Formula & System & Method & Remark & ΔE vs. Pca2_1 [meV per formula unit] \\
\hline
antipolar orthorhombic Pbca ZrO$_2$ with a tellurium cation fraction of 3.12% & zero external stress, random alloy modelled by one Zr$_{31}$TeO$_{64}$ SQS & DFT (LDA) & not checked against measurements & -10.3 \\